Simulation summary

[r2SCAN] monoclinic SrBeF4 (001) (P21/c), F termination above F, Sr and BeF, from the bulk band edges: conduction band minimum below the vacuum level = 0.67 eV
[r2SCAN] hexagonal Be3N2 (11-20) (P63/mmc), Be3N2 termination above Be3N2, from the bulk band edges: conduction band minimum below the vacuum level = 1.69 eV
[HSE06] NH4CoPO4·H2O (Pmn21), (100) surface, ending in O over 2 H, from the bulk band edges: conduction band minimum below the vacuum level = 2.06 eV
[r2SCAN] rhombohedral ZnInPS (11-20) (R3m), ZnInPS termination above ZnInPS, from the bulk band edges: conduction band minimum below the vacuum level = 4.18 eV
[r2SCAN] monoclinic Ba2In2O5 (10-1) (C2/c), In2O3 termination above Ba2O2, from the bulk band edges: conduction band minimum below the vacuum level = 4.44 eV
[r2SCAN] thortveitite-type Mg2As2O7 (111), O termination above O and Mg, from the bulk band edges: conduction band minimum below the vacuum level = 3.51 eV
[r2SCAN+rVV10] monoclinic C5H10ErNO8 (001) (P21), HO (out of CHO) termination above H, C (out of CHO) and H, from the bulk band edges (remark: 4f levels left out): conduction band minimum below the vacuum level = 1.93 eV
[r2SCAN] monoclinic Au3SnP7 (010) (P21/m), Au termination above 2 P, from the bulk band edges: conduction band minimum below the vacuum level = 5.22 eV
[HSE06] rhombohedral LaAlH6 (01-12) (R-3m), H termination above 2 H, from the bulk band edges: conduction band minimum below the vacuum level = 2.74 eV
[HSE06] Cu2CdGeS4 (I-42m), (103) surface, ending in S over Ge, from the bulk band edges: conduction band minimum below the vacuum level = 4.29 eV
[HSE06] triclinic Pb2HgCrO6 (010) (P-1), O termination above O and CrO, from the bulk band edges: conduction band minimum below the vacuum level = 4.07 eV
[r2SCAN] open-framework Si (Si24), (010) facet, half a plane of Si termination above Si and Si, from the bulk band edges: conduction band minimum below the vacuum level = 3.92 eV [measured: Si (cubic, Fd-3m): electron affinity 4.05 eV]
[r2SCAN] trigonal BaCaMgF6 (10-11) (P-31c), F termination above F and Ca, from the bulk band edges: conduction band minimum below the vacuum level = 0.71 eV
[r2SCAN+rVV10] rhombohedral Sr14Sn3As12 (10-11) (R3), Sr termination above As, from the bulk band edges: conduction band minimum below the vacuum level = 2.70 eV
[HSE06] trigonal Ba3Sc2WO9 (10-11) (P-3m1), half a plane of BaO termination above ScO2, from the bulk band edges: conduction band minimum below the vacuum level = 1.74 eV
[r2SCAN] orthorhombic CaAlO(BO3) (Ccc2), (130) facet, O termination above O (out of 3 O), CaAl, AlO, O2B, 2 O (out of 3 O), O and CaB, from the bulk band edges: conduction band minimum below the vacuum level = 2.55 eV